Computed values

## ScCu5 (F-43m)
PET-MAD-S 1.6 (machine-learned potential) results
bulk modulus B: 114 GPa

## monoclinic Pt$_3$Fe$_8$Pd (P2/m)
PET-OMat-S (machine-learned potential) results
bulk modulus B: 140 GPa

## rhombohedral GaMn$_4$Ge$_3$ (R3)
DFT-PBEsol results
unit-cell edge length a: 6.566 angstrom
lattice parameter c: 8.216 angstrom
crystal density: 8.240 g/cm³
mean nearest-neighbor separation: 2.382 angstrom
shortest center-to-vertex distance in the Ge coordination polyhedron: 2.366 angstrom
distance from Ge to its farthest first-shell neighbor: 2.920 angstrom

## orthorhombic NbW (Cmme)
DFT (r2SCAN) results
volume: 16.8 Å³/atom